Crystal, Symmetry, Method, Hole eff. mass (ab plane) [m_e], Effective hole mass along the crystallographic c axis [m_e]
delafossite LaCuO2, R-3m, r²SCAN, 6.0, 1.9